Simulation summary

ZnMn3O10 [P1, no. 1] / r2SCAN+U+rVV10 / in-plane me*: 8.4 m0 / electron density-of-states effective mass: 4.5 m0 / CB effective density of states at room temperature: 2.4e+20 cm⁻³ / energy separation to the next conduction band of the same spin: 0.22 eV / E_CBM(opposite spin) − E_CBM: 0.33 eV / hole density-of-states effective mass: 15 m0
KMnH2Cl8 [P-1, no. 2] / r2SCAN+U+rVV10 / in-plane me*: 3.4 m0 / electron density-of-states effective mass: 3.9 m0 / CB effective density of states at room temperature: 1.9e+20 cm⁻³ / energy separation to the next conduction band of the same spin: 0.69 eV / E_CBM(opposite spin) − E_CBM: 2.44 eV / effective mass of a hole (m*h): 5.9 m0